| Compound | Space group | Case | Theory | Remark | Result |
|---|---|---|---|---|---|
| LiTa3O8 | C2/c | (22-1) surface, ending in O over O, 2 O, O, O and LiTa3, from the bulk band edges | DFT-r2SCAN | - | E$_{vac}$ − E$_{VBM}$ 8.03 eV |
| PtCdGeO$_{5}$ | C2/c | Cd-on-Pt antisite | r²SCAN with HSE06 band edges | further charges may be stable | number of unpaired electrons in the -1 charge state 1; number of unpaired electrons in the -2 charge state 0.00 |